* amorphous Si59Ba28Mg13 oxynitride with 43% N: r²SCAN (remark: a learned potential made the glass) DC dielectric constant 11.0
* amorphous 57HfO2–31.3SiO2–11.7Ta2O5 (mol%): r²SCAN (remark: a learned potential made the glass) DC dielectric constant 11.7
* amorphous Si0.73B0.27O0.764N0.734: r²SCAN (remark: a learned potential made the glass) DC dielectric constant 5.42
* amorphous Zr0.8Y0.13Al0.07O1.093N0.538: r²SCAN (remark: a learned potential made the glass) DC dielectric constant 23.7